Relaxed structures from a DFT study of Cd on Zn's site at the perfect screw dislocation in ZnTe (F-43m)

They can include metastable forms and reference structures, such as a clean host or a free molecule. Learned potentials proposed many of the starting structures, and made any amorphous part.

The defect in the dipole's cell (CdTe288Zn287, charge -1, net moment 1 μB), relaxed in r2SCAN:
576
Lattice="22.9788 -21.1906 2.1604 22.2197 21.1906 -2.162 0 0 17.2967" pbc="T T T"
Zn 32.444 11.058 -1.018
Te 14.889 10.092 -0.884
Zn 14.908 7.443 -0.756
Zn 29.926 7.578 -0.774
Te 29.929 10.221 -0.787
Zn 17.393 10.964 -0.705
Te 17.389 13.607 -0.714
Zn 27.394 14.598 -0.666
Te 19.935 6.573 -0.56
Te 27.44 6.67 -0.57
Te 22.414 10.136 -0.601
Zn 24.906 11.046 -0.624
Te 24.9 13.696 -0.583
Zn 19.876 14.514 -0.585
Zn 22.423 7.487 -0.52
Zn 19.965 3.926 -0.362
Zn 27.461 4.025 -0.39
Te 19.857 17.16 -0.448
Zn 22.333 18.079 -0.396
Te 24.988 3.101 -0.291
Te 22.243 20.722 -0.115
Te 22.623 -0.47 0.067
Zn 17.659 0.376 0.066
Zn 25.083 0.465 0.057
Te 15.213 -0.553 0.161
Te 29.983 -0.424 0.167
Zn 22.712 -3.113 0.342
Te 6.106 3.156 0.332
Te 27.744 -3.944 0.45
Zn 38.769 3.894 0.508
Zn 15.233 -3.169 0.564
Zn 30.26 -3.081 0.566
Zn 8.556 4.103 0.633
Te 36.259 3.08 0.792
Te 8.596 6.725 0.76
Te 32.825 -7.482 0.858
Zn 12.745 -6.664 0.967
Te 12.742 -4.033 0.973
Te 35.328 -3.974 1.042
Zn 33.721 7.508 1.01
Te 11.116 10.15 1.02
Zn 35.339 -6.616 1.11
Zn 11.129 7.502 1.128
Te 33.711 10.16 1.104
Zn 13.629 11.002 1.24
Te 10.221 -7.482 1.252
Te 13.692 2.947 1.419
Te 16.164 6.535 1.446
Te 31.191 6.737 1.378
Zn 28.668 11.091 1.4
Zn 16.129 14.478 1.44
Zn 37.838 -3.171 1.524
Zn 7.664 -3.081 1.541
Zn 31.167 4.112 1.523
Te 18.655 10.087 1.476
Te 26.173 10.186 1.53
Te 28.669 13.74 1.468
Zn 16.177 3.873 1.646
Zn 18.66 7.437 1.576
Zn 26.178 7.537 1.593
Zn 21.146 10.996 1.555
Te 21.142 13.645 1.575
Zn 23.63 14.556 1.593
Te 5.152 -3.939 1.658
Te 23.691 6.625 1.656
Te 23.605 17.205 1.742
Te 21.247 3.054 1.838
Te 28.717 3.152 1.801
Zn 23.722 3.979 1.847
Te 37.895 -0.579 2.021
Te 7.426 -0.411 1.961
Zn 40.307 0.38 2.074
Zn 2.476 0.471 2.062
Zn 13.824 0.319 2.223
Zn 21.372 0.419 2.2
Te 18.915 -0.512 2.254
Te 26.331 -0.428 2.264
Zn 28.773 0.535 2.287
Zn 24.082 -17.207 2.441
Zn 9.688 0.698 2.442
Te 21.613 -18.138 2.453
Te 23.981 -3.984 2.529
Zn 18.971 -3.153 2.541
Zn 4.838 4.042 2.509
Te 24.061 -14.563 2.629
Zn 26.469 -3.072 2.574
Te 40.084 3.003 2.592
Zn 19.037 -13.742 2.709
Zn 26.545 -13.643 2.691
Te 26.548 -10.999 2.749
Zn 21.522 -10.187 2.722
Te 21.517 -7.54 2.695
Zn 24.007 -6.63 2.68
Te 16.495 -4.063 2.717
Te 16.546 -14.635 2.846
Te 19.032 -11.092 2.8
Te 29.049 -7.447 2.806
Zn 16.504 -6.701 2.827
Te 31.575 -3.911 2.795
Te 9.869 3.258 2.824
Zn 29.044 -10.092 2.881
Te 34.252 -0.454 2.885
Zn 14.009 -10.204 3.031
Zn 31.563 -6.567 2.973
Te 14.004 -7.561 3.094
Zn 35.014 3.996 3.054
Te 34.982 6.635 3.136
Zn 11.502 -3.085 3.167
Zn 34.108 -3.05 3.196
Te 36.599 -7.545 3.312
Te 12.394 6.583 3.346
Zn 32.446 11.056 3.311
Te 11.644 -0.493 3.443
Te 14.89 10.092 3.436
Zn 8.961 -6.574 3.461
Zn 12.443 3.93 3.468
Te 29.928 10.225 3.543
Te 8.972 -3.916 3.632
Zn 14.908 7.442 3.567
Zn 29.924 7.585 3.569
Zn 17.394 10.959 3.621
Te 17.393 13.601 3.612
Te 39.101 -4.08 3.698
Te 32.466 3.263 3.66
Te 22.414 10.136 3.722
Zn 24.906 11.045 3.701
Te 24.901 13.696 3.741
Zn 19.879 14.511 3.74
Zn 27.394 14.597 3.658
Te 19.935 6.573 3.763
Te 27.439 6.675 3.76
Zn 22.423 7.487 3.805
Zn 41.57 -3.157 3.887
Zn 3.869 -3.074 3.86
Te 17.486 3.002 3.872
Te 19.861 17.155 3.877
Zn 22.336 18.076 3.929
Zn 32.338 0.691 4.041
Te 24.986 3.103 4.037
Zn 19.964 3.926 3.963
Zn 27.456 4.032 3.951
Te 41.546 -0.518 4.206
Te 3.735 -0.427 4.186
Zn 36.424 0.322 4.184
Zn 6.17 0.541 4.179
Te 22.259 20.718 4.221
Zn 43.988 0.422 4.253
Te 22.625 -0.468 4.394
Zn 17.658 0.377 4.391
Zn 25.084 0.467 4.391
Te 15.213 -0.553 4.485
Te 30.054 -0.406 4.491
Te 25.354 -18.085 4.579
Zn 20.334 -17.258 4.656
Te 20.235 -4.027 4.715
Zn 22.715 -3.111 4.669
Te 6.107 3.156 4.656
Te 20.31 -14.61 4.845
Zn 22.794 -13.696 4.805
Te 27.756 -3.936 4.774
Zn 38.76 3.866 4.821
Te 27.813 -14.511 4.854
Te 22.79 -11.049 4.879
Zn 25.28 -10.137 4.903
Te 25.278 -7.49 4.856
Zn 20.255 -6.672 4.855
Zn 27.775 -6.586 4.941
Zn 15.233 -3.169 4.888
Zn 30.271 -3.072 4.891
Zn 17.771 -10.219 4.981
Te 17.766 -7.575 4.978
Zn 8.557 4.103 4.956
Zn 15.286 -13.742 5.052
Zn 30.3 -13.603 5.057
Te 30.309 -10.967 5.068
Te 36.278 2.947 5.059
Te 8.595 6.725 5.084
Te 15.27 -11.092 5.163
Te 32.823 -7.484 5.182
Zn 32.828 -10.132 5.298
Zn 12.744 -6.665 5.292
Te 12.742 -4.033 5.297
Te 11.114 10.149 5.344
Zn 35.344 -6.645 5.441
Te 35.338 -4.012 5.401
Zn 11.128 7.501 5.45
Zn 33.716 7.517 5.355
Te 33.708 10.165 5.437
Te 10.222 -7.483 5.577
Zn 13.631 10.991 5.564
Te 13.693 2.945 5.743
Te 31.193 6.722 5.708
Zn 28.667 11.092 5.731
Zn 37.833 -3.164 5.838
Te 16.164 6.534 5.77
Te 18.656 10.082 5.8
Te 28.668 13.741 5.794
Zn 16.125 14.484 5.755
Zn 7.664 -3.081 5.866
Zn 31.17 4.093 5.861
Zn 18.66 7.433 5.9
Zn 26.176 7.539 5.924
Te 26.172 10.188 5.857
Zn 21.147 10.994 5.88
Te 21.144 13.643 5.901
Zn 23.631 14.554 5.918
Te 5.152 -3.939 5.982
Zn 16.178 3.872 5.97
Te 23.69 6.625 5.981
Te 28.717 3.148 6.131
Te 23.606 17.203 6.067
Te 21.246 3.054 6.163
Zn 23.721 3.98 6.177
Te 37.809 -0.553 6.255
Te 7.425 -0.411 6.285
Zn 40.25 0.375 6.374
Zn 2.487 0.471 6.391
Zn 13.824 0.319 6.547
Zn 21.373 0.419 6.528
Te 18.915 -0.511 6.578
Te 26.349 -0.427 6.585
Zn 28.798 0.529 6.608
Te 21.619 -18.134 6.779
Zn 24.087 -17.204 6.767
Zn 9.688 0.697 6.765
Zn 4.839 4.042 6.834
Te 23.985 -3.983 6.853
Zn 18.97 -3.152 6.865
Zn 26.474 -3.072 6.9
Te 40.073 2.997 6.915
Te 24.064 -14.56 6.955
Zn 19.03 -13.753 7.034
Zn 26.547 -13.642 7.016
Zn 21.52 -10.191 7.047
Te 21.518 -7.542 7.019
Zn 24.008 -6.631 7.004
Te 16.494 -4.063 7.041
Te 19.03 -11.101 7.125
Te 26.548 -10.998 7.074
Te 29.048 -7.449 7.131
Te 31.571 -3.917 7.122
Te 9.869 3.257 7.148
Te 16.539 -14.658 7.169
Zn 29.043 -10.093 7.206
Zn 16.503 -6.701 7.152
Te 34.219 -0.471 7.245
Zn 31.562 -6.571 7.299
Zn 35.032 3.922 7.35
Zn 14.008 -10.204 7.36
Te 14.003 -7.561 7.42
Te 34.987 6.581 7.447
Zn 11.502 -3.085 7.492
Zn 34.102 -3.063 7.537
Te 36.601 -7.558 7.642
Zn 32.442 11.058 7.641
Te 12.393 6.582 7.67
Zn 8.96 -6.575 7.786
Te 11.643 -0.494 7.767
Zn 12.443 3.93 7.79
Te 14.889 10.088 7.763
Zn 14.908 7.44 7.891
Zn 29.928 7.572 7.9
Te 29.929 10.217 7.868
Zn 17.393 10.958 7.941
Te 17.391 13.6 7.928
Te 39.099 -4.071 8.008
Te 8.972 -3.916 7.957
Te 32.474 3.243 7.993
Te 22.413 10.136 8.048
Zn 24.904 11.046 8.026
Zn 27.393 14.599 7.983
Te 19.933 6.574 8.089
Te 27.439 6.67 8.085
Zn 22.421 7.488 8.13
Te 24.9 13.696 8.067
Zn 19.876 14.511 8.062
Zn 41.571 -3.156 8.208
Zn 3.869 -3.075 8.184
Te 17.486 3.002 8.197
Te 19.858 17.157 8.199
Zn 19.964 3.926 8.288
Zn 27.461 4.026 8.289
Zn 22.333 18.076 8.252
Zn 32.33 0.676 8.429
Te 24.989 3.099 8.362
Te 41.516 -0.517 8.507
Te 3.739 -0.429 8.515
Zn 36.396 0.326 8.499
Zn 6.172 0.541 8.505
Te 22.244 20.719 8.537
Zn 43.966 0.418 8.566
Te 22.634 -0.469 8.716
Zn 17.657 0.376 8.714
Zn 25.099 0.463 8.719
Te 15.212 -0.554 8.809
Te 30.043 -0.417 8.825
Te 25.356 -18.086 8.904
Zn 20.326 -17.266 8.979
Te 20.233 -4.03 9.037
Zn 22.712 -3.112 8.99
Te 6.107 3.155 8.982
Zn 22.789 -13.7 9.129
Te 27.753 -3.94 9.1
Zn 38.744 3.854 9.147
Te 20.305 -14.617 9.17
Te 27.813 -14.512 9.179
Te 22.787 -11.053 9.204
Zn 25.277 -10.14 9.227
Te 25.275 -7.493 9.18
Zn 20.252 -6.676 9.178
Zn 15.232 -3.17 9.213
Zn 30.271 -3.08 9.223
Zn 17.765 -10.227 9.305
Te 17.763 -7.581 9.301
Zn 27.771 -6.588 9.266
Zn 8.557 4.101 9.281
Zn 15.278 -13.759 9.374
Zn 30.299 -13.606 9.382
Te 30.307 -10.97 9.392
Te 36.269 2.935 9.401
Te 8.594 6.722 9.409
Te 15.266 -11.107 9.486
Te 32.819 -7.489 9.508
Zn 32.826 -10.136 9.623
Zn 12.744 -6.665 9.618
Te 12.742 -4.034 9.622
Te 35.34 -4.031 9.729
Zn 33.719 7.489 9.667
Te 11.113 10.144 9.668
Zn 35.341 -6.66 9.77
Zn 11.128 7.498 9.776
Te 33.711 10.144 9.754
Te 10.22 -7.482 9.904
Zn 13.629 10.986 9.892
Te 31.198 6.699 10.033
Zn 28.664 11.093 10.049
Te 13.691 2.947 10.067
Te 16.163 6.535 10.096
Te 18.652 10.087 10.125
Te 28.668 13.742 10.117
Zn 16.127 14.469 10.076
Zn 37.831 -3.182 10.156
Zn 7.663 -3.08 10.191
Zn 31.207 4.059 10.229
Zn 18.658 7.437 10.225
Zn 26.175 7.538 10.246
Te 26.171 10.187 10.18
Zn 21.144 10.996 10.204
Te 21.14 13.645 10.225
Zn 23.628 14.555 10.242
Te 5.152 -3.938 10.307
Zn 16.177 3.873 10.293
Te 23.688 6.624 10.304
Te 23.604 17.204 10.391
Te 37.817 -0.571 10.537
Te 21.245 3.053 10.486
Te 28.73 3.139 10.458
Zn 23.721 3.978 10.498
Te 7.427 -0.411 10.611
Zn 40.25 0.369 10.697
Zn 2.476 0.469 10.713
Zn 21.371 0.417 10.843
Te 18.914 -0.514 10.899
Te 26.363 -0.427 10.913
Zn 13.824 0.319 10.87
Zn 28.83 0.521 10.965
Te 21.612 -18.138 11.103
Zn 24.081 -17.209 11.091
Zn 9.688 0.698 11.092
Te 23.978 -3.987 11.174
Zn 18.97 -3.155 11.188
Zn 26.464 -3.071 11.221
Te 40.068 2.992 11.24
Zn 4.835 4.039 11.158
Te 24.06 -14.565 11.278
Zn 26.543 -13.646 11.34
Te 21.513 -7.546 11.342
Zn 24.002 -6.634 11.327
Zn 19.023 -13.759 11.358
Te 19.025 -11.106 11.449
Te 26.545 -11.002 11.398
Zn 21.515 -10.195 11.37
Te 16.493 -4.066 11.365
Te 31.57 -3.919 11.45
Te 16.534 -14.667 11.493
Zn 29.04 -10.097 11.53
Te 29.044 -7.454 11.455
Zn 16.502 -6.705 11.476
Te 34.15 -0.45 11.533
Te 9.869 3.258 11.474
Zn 31.555 -6.567 11.622
Zn 14.006 -10.212 11.682
Te 14.002 -7.568 11.743
Zn 34.958 3.917 11.719
Zn 11.502 -3.085 11.816
Zn 34.109 -3.032 11.839
Te 34.983 6.575 11.772
Te 36.599 -7.565 11.971
Te 12.393 6.583 11.996
Zn 32.444 11.055 11.954
Zn 8.959 -6.572 12.11
Te 11.644 -0.493 12.092
Zn 12.443 3.931 12.117
Te 14.889 10.09 12.092
Zn 14.908 7.441 12.218
Zn 29.924 7.582 12.202
Te 29.927 10.222 12.186
Te 39.103 -4.09 12.322
Te 8.971 -3.914 12.281
Te 32.474 3.094 12.336
Zn 17.392 10.963 12.27
Zn 24.904 11.046 12.349
Te 17.388 13.606 12.259
Zn 27.392 14.599 12.306
Te 19.933 6.574 12.412
Te 27.439 6.669 12.404
Te 22.412 10.137 12.371
Te 24.899 13.696 12.39
Zn 19.875 14.512 12.388
Zn 41.568 -3.158 12.532
Zn 3.867 -3.074 12.509
Te 17.485 3.002 12.52
Zn 22.421 7.487 12.453
Te 19.855 17.158 12.524
Zn 19.963 3.926 12.61
Zn 27.462 4.022 12.602
Zn 22.331 18.076 12.577
Zn 36.377 0.243 12.743
Te 24.986 3.1 12.682
Te 41.51 -0.519 12.833
Te 3.733 -0.428 12.836
Zn 6.169 0.541 12.828
Zn 43.96 0.415 12.89
Te 22.244 20.719 12.86
Te 22.622 -0.473 13.035
Zn 17.658 0.376 13.037
Zn 25.08 0.462 13.021
Te 15.213 -0.554 13.133
Te 25.351 -18.088 13.229
Te 30.105 -0.41 13.159
Zn 20.319 -17.27 13.304
Zn 22.712 -3.115 13.313
Zn 32.586 0.505 13.329
Te 6.106 3.155 13.305
Te 20.232 -4.032 13.362
Te 27.735 -3.952 13.417
Te 20.301 -14.621 13.494
Te 27.81 -14.514 13.503
Zn 22.785 -13.705 13.453
Te 22.781 -11.058 13.527
Te 25.266 -7.501 13.503
Zn 20.251 -6.678 13.503
Zn 15.233 -3.17 13.536
Zn 30.233 -3.054 13.524
Zn 38.741 3.856 13.471
Zn 17.763 -10.23 13.629
Zn 25.271 -10.146 13.551
Te 17.762 -7.583 13.626
Zn 27.761 -6.597 13.587
Zn 8.556 4.103 13.606
Zn 15.273 -13.766 13.697
Zn 30.297 -13.608 13.706
Te 30.304 -10.973 13.717
Te 36.277 2.907 13.716
Te 8.594 6.724 13.733
Te 15.265 -11.111 13.81
Te 32.814 -7.494 13.83
Zn 32.824 -10.139 13.947
Zn 12.744 -6.666 13.939
Te 12.742 -4.034 13.945
Te 35.334 -4.028 14.038
Zn 33.714 7.508 13.974
Te 11.114 10.149 13.993
Zn 35.331 -6.658 14.092
Zn 11.128 7.501 14.1
Te 33.709 10.158 14.075
Te 10.221 -7.484 14.224
Zn 13.628 10.995 14.218
Te 31.191 6.722 14.338
Te 13.693 2.947 14.392
Zn 31.196 4.089 14.436
Te 16.164 6.535 14.421
Te 18.655 10.086 14.45
Zn 28.666 11.092 14.372
Te 28.668 13.742 14.44
Zn 16.125 14.488 14.408
Zn 37.839 -3.211 14.466
Zn 7.663 -3.08 14.515
Zn 18.66 7.436 14.549
Te 26.172 10.187 14.503
Zn 21.146 10.996 14.528
Te 21.141 13.645 14.549
Te 5.151 -3.938 14.631
Zn 16.178 3.872 14.619
Te 23.69 6.624 14.627
Zn 26.177 7.537 14.565
Zn 23.629 14.556 14.566
Te 23.604 17.205 14.715
Te 37.8 -0.614 14.799
Te 21.244 3.053 14.809
Te 28.73 3.138 14.77
Zn 23.72 3.977 14.819
Te 7.425 -0.41 14.934
Zn 40.22 0.362 15.016
Zn 2.476 0.469 15.037
Te 18.914 -0.513 15.224
Te 26.319 -0.436 15.224
Zn 13.825 0.319 15.195
Zn 21.372 0.417 15.169
Zn 28.766 0.5 15.203
Te 21.607 -18.141 15.428
Zn 24.076 -17.211 15.416
Zn 9.688 0.698 15.415
Te 23.976 -3.991 15.501
Zn 18.97 -3.154 15.512
Zn 26.463 -3.078 15.541
Zn 4.836 4.041 15.482
Te 24.057 -14.567 15.602
Te 40.058 2.989 15.568
Zn 19.023 -13.76 15.682
Zn 26.54 -13.65 15.664
Te 26.54 -11.007 15.721
Zn 21.515 -10.197 15.695
Te 21.512 -7.548 15.667
Zn 24.002 -6.637 15.651
Te 16.494 -4.064 15.689
Te 33.997 -0.454 15.675
Te 16.532 -14.667 15.818
Te 19.025 -11.107 15.773
Te 29.032 -7.463 15.778
Zn 16.503 -6.702 15.799
Te 31.524 -3.948 15.756
Te 9.869 3.258 15.797
Zn 29.035 -10.104 15.855
Zn 31.545 -6.595 15.949
Zn 14.007 -10.207 16.003
Zn 35.042 3.95 15.966
Te 14.003 -7.564 16.066
Zn 11.502 -3.085 16.139
Zn 34.027 -3.067 16.112
Te 34.981 6.605 16.083
Te 36.599 -7.553 16.294
Te 12.394 6.584 16.319
Zn 8.96 -6.574 16.432
Te 11.644 -0.494 16.415
Zn 12.443 3.932 16.44
Te 8.972 -3.916 16.604
Te 32.464 3.29 16.622
Te 39.094 -4.067 16.664
Zn 3.868 -3.074 16.833
Te 17.487 3.002 16.846
Zn 41.568 -3.155 16.858
Zn 32.193 0.745 16.948
Te 41.506 -0.514 17.149
Te 3.735 -0.428 17.16
Cd 36.307 0.328 17.17
Zn 43.959 0.418 17.21
Zn 6.169 0.542 17.152
Te 25.352 -18.087 17.551
Zn 20.314 -17.274 17.63
Te 20.232 -4.03 17.687
Te 20.301 -14.622 17.818
Te 27.812 -14.512 17.827
Zn 22.786 -13.704 17.777
Te 25.271 -7.496 17.829
Zn 20.253 -6.675 17.827
Te 22.785 -11.056 17.852
Zn 25.275 -10.143 17.875
Te 17.764 -7.578 17.949
Zn 27.767 -6.592 17.913
Zn 15.278 -13.751 18.018
Zn 30.299 -13.604 18.031
Te 30.309 -10.968 18.041
Zn 17.767 -10.224 17.952
Te 15.267 -11.099 18.132
Zn 32.829 -10.13 18.273
